Calculated properties

Calculations on TiTaNbAl₉ (space group Cm) with LDA (remark: doubtful: it includes the strain energy of another functional's geometry) yield an energy of mixing from TiNb2Al9 and TiTa2Al9 in the C2/m structure of -0.253 meV/atom.